Simulation summary

* WSe₂ (tungsten(IV) selenide) (P6₃/mmc), 2H, (0001)[21̄1̄0] shear, all other stress components relaxed: r2SCAN+rVV10 bond distance r_W–Se (bond with the largest elongation, shear strain 7.9%) 2.533 Å, bond distance r_W–Se (bond with the largest elongation, shear strain 8.8%) 2.533 Å, bond distance r_W–Se (bond with the largest elongation, shear strain 10.5%) 2.533 Å